Experiment gives unstrained Ga0.25Al0.75As (alloy, F-43m) a band gap of 2.0 eV (300 K, indirect, Schottky barrier photoresponse).
Task: estimate the HSEsol result for GaAl3As4 in R3m (-1% biaxial strain in the (0001) plane).
Answer: calculated electronic band gap 1.9 eV

Task: estimate the PBEsol+DMFT result for Mn4Ni5 in I4/m, tetragonal.
Answer: largest long-lived d-shell local moment in the paramagnetic state 1.224 μ_B, instantaneous d-shell moment (maximum over sites) 2.328 μ_B and mass enhancement factor 2.238

Task: estimate the LDA result for TeAsI in C2/m, monoclinic.
Answer: calculated electronic band gap 0.4 eV

Q: What does PBEsol give for Ta2NbS4 in Pm?
A: The ΔEf is -1.2 eV/atom.